formula  space group  method  electron density-of-states effective mass [m_e]  effective DOS N$_{c}$ (T = 300 K) [cm⁻³]  ΔE to next CB [eV]  effective mass of a hole (m*$_{h}$) [m_e]  density of states effective mass of holes [m_e]  effective DOS N$_{v}$ (T = 300 K) [cm⁻³]
BiTlLi$_{2}$Br$_{6}$  R$\bar{3}$  r2SCAN+rVV10  1.7  5.6e+19  0.08  0.70  0.66  1.3e+19